{"compound": "4H-CSi", "space_group": "P6₃mc", "system": "V(C)-P(Si) pair, on the hexagonal site of Si and the quasi-cubic site of C, net spin 0 μB at charge +3 and 1 μB at charge +2, in a metastable form at charge +2", "method": "DD-r2SCAN", "remark": "the pair isn't bound at some charges; such values missed their lab check", "relaxation energy in charge state +3, from the equilibrium geometry of charge state +2 [eV]": 0.50, "Huang–Rhys factor in charge state +3, starting from the geometry of charge state +2": 13, "ħω_eff, charge state q = +3, along the +3/+2 configuration coordinate [meV]": 33, "relaxation energy in charge state +2, from the equilibrium geometry of charge state +3 [eV]": 0.54, "Huang–Rhys factor in charge state +2, starting from the geometry of charge state +3": 14, "ħω_eff, charge state q = +2, along the +3/+2 configuration coordinate [meV]": 35}